Simulation summary

compound  space group  system  functional  remark  result
otherwise H-covered Si(001)-2×1  -  reaction Si2H6(g) → SiH3* + SiH3* (dissociative adsorption) at neighbouring atoms of two dimers in one row (bare Si and bare Si), 2.36 nm² cell  r2SCAN+rVV10  -  change in activation energy on including ZPE, with the adsorbed state as the initial state -0.01 eV; difference in zero-point energy between the transition state and the separated reactants 0.01 eV; zero-point correction to E_ads before reaction 0.02 eV; ZPE contribution to the overall reaction energy, from the separated reactants to the product 0.05 eV
the reaction CHCO* → CHC* + O* on Ru(0001)  -  -  r2SCAN+rVV10//rev-vdW-DF2  the same calculation in rev-vdW-DF2 missed its lab check  E_a from the adsorbed reactant 1.39 eV
the gas-phase ion-pair formation e⁻ + Co(SiCl3)(CO)2 → Co(CO)2⁺ + SiCl3⁻ + e⁻  -  -  PBE0-D3(BJ)//ωB97X-D3(BJ)  not checked against measurements; a ground state's spin is unsure  minimum energy thermochemically required for the reaction at 0 K 6.22 eV
Pca2_1 HfO2 (011) slab in vacuum (8 cation layers)  -  polar axis c, with 3 HCl taken up on each face per 37 Å² cell  r2SCAN+rVV10  not checked against measurements; it may have no barrier to the lower form; only metastable  average bond length in cation layer 7 from the positive polar surface 2.159 Å; average bond length in cation layer 8 from the positive polar surface 2.200 Å
cubic CoSi2 (cobalt disilicide)  Fm-3m  substitutional Ta impurity at the Si site  optB86b-vdW on r2SCAN geometries  not checked against measurements  heat of solution of tantalum (references: bulk Ta and bulk Si) 0.51 eV
acidic hydrolysis of Si(SiH3)3–Cl (a cluster model for Si after halogen-based etching) at its Si–Cl bond by H3O⁺ in water  -  3 further explicit waters, etchant at 1 mol/L, associative path  LC-ωPBE-D3(BJ)/SMD//B3LYP-D4  this method missed its lab check; the change with temperature is unreliable; probably too high, as the hydronium must stay beside the bond  log10 k (Eyring, per bond, k in s⁻¹, 80 °C, 1 M etchant) -0.9; log10 k (Eyring, per bond, k in s⁻¹, 160 °C, 1 M etchant) -0.3
the second intermediate in the aqueous cleavage of the Si-Si bond of SiH2(OH)-Si(OH)3 (a cluster model of silicon) by F⁻  -  3 further explicit waters, etchant at 1 mol/L, associative path; at this point: with the bond broken and a new group on the center  ωB97M-V/SMD//B3LYP-D4  -  net atomic charge of the silicon centre from intrinsic atomic orbitals 1.44 e; net atomic charge of the leaving Si from IAO population analysis 0.79 e; new-bond Si–F Wiberg index 0.58
gaseous AlCl(OiPr)2  -  -  PBE0-D3(BJ)  -  dipole moment μ 2.19 D; E_HOMO -8.10 eV; computed ΔE_HOMO-LUMO 7.48 eV; zero-point vibrational energy 523.0 kJ mol⁻¹; S° at T = 298 K 484 J/(mol K); strongest infrared absorption peak, harmonic wavenumber 1211 cm⁻¹